First-principles data

With ωB97X-D3(BJ), we obtain for gaseous As(OH)(OiPr)2 (name: hydroxydiisopropoxyarsine) a Hirshfeld charge on the As atom of 0.45 e, a Hirshfeld charge on the hydroxo ligand of -0.14 e, a least positive Hirshfeld charge on one isopropoxo ligand of -0.15 e and a most positive Hirshfeld charge on one isopropoxo ligand of -0.14 e.

With ωB97X-D3(BJ), we obtain for gaseous AsMe2(OiPr) (name: isopropoxydimethylarsine) a Hirshfeld charge on the As atom of 0.25 e, a Hirshfeld charge on each methyl ligand of -0.04 e and a Hirshfeld charge on the isopropoxo ligand of -0.17 e.